crystal & case & functional & remark & O K-edge XAS onset shift vs. the same atom in the defect-free structure [eV] & change in oxygen K-edge X-ray absorption centroid energy from that of the same atom without the defect [eV] \\
\hline
amorphous InGaZnO4 of low density (5.24 g/cm³) & O atom (neighbours Ga at 1.84 Å (which has 4 O), Zn at 1.94 Å (4 O), In at 2.08 Å (5 O); 3.29 Å from the defect) at an O vacancy (charge 0; the missing O was bonded to 1 In, 1 Ga and 1 Zn; nearest metals Zn at 1.6 Å, Ga at 1.8 Å, In at 2.5 Å, Zn at 2.6 Å and In at 3.1 Å) & r2SCAN with a full core hole & such values missed their lab check; a learned potential made the glass & -0.31 & 0.16 \\